Crystal	Space group	Theory	Electronic density of states at the Fermi level N(E_F) [per eV per atom]
InPt2La4	Pbam	r²SCAN	0.67